First-principles data

formula	space group	functional	remark	E_form [eV atom⁻¹]
Zn4BiSe2Cl	I4/mmm	SCAN+rVV10	-	-0.30
Hf7P3	P6_3mc	DFT-LDA	doubtful: it includes the strain energy of another functional's geometry	-0.91
NbCdI4	C2/m	rev-vdW-DF2	doubtful: the cells may be in different spin or electronic states, so their differences needn't come from the stated change	-0.64
ordered Cd0.625Hg0.375S0.875Te0.125	Cm	HSE06 hybrid DFT	-	-0.52
Pt10SnPb	Pmmm	DFT (PBEsol)	-	-0.12
ordered Hg0.25Cd0.75Te0.25Se0.75	R3m	MACE-MPA-0 (machine-learned potential)	-	-0.49
Fe5Pb	P4/mmm	DFT (PBEsol)	-	0.31
Zn3HgSe2Te2	Amm2	r2SCAN meta-GGA	-	-0.54
GeH3BrClF	Pnma	r2SCAN+rVV10	-	-0.47
Co3Ag6Sn2Bi	P3m1	r2SCAN+rVV10	-	0.26
Ta4V6PbSi	P-3m1	DFT (PBEsol)	-	-0.10
Dy2RePt3Si4	P-4m2	r2SCAN meta-GGA	-	-1.04